DFT results

* otherwise H-passivated Ge(001)-2×1 surface, reaction PHC(CH3)3* → PH2* + CH2C(CH3)2(g) (β-hydride elimination; the group's β H atom goes to the P atom that bore the alkyl) at the two atoms of one dimer (Ge-PHC(CH3)3 and Ge-H), surface cell area 2.56 nm²: r2SCAN+rVV10 (remark: its electronic state is in doubt) zero-point energy difference between transition state and initial state -0.17 eV